Simulation summary

crystal, space group, case, method, remark, transition level ε(-2/-1) measured from the VBM [eV], transition level ε(-2/-1) measured down from the CBM [eV]
monoclinic HfO2, P2_1/c, "point defect Fe_Hf, net magnetization 5 μB (q = -1), 4 μB (q = -2)", r2SCAN, this method missed its lab check, 3.12, 1.47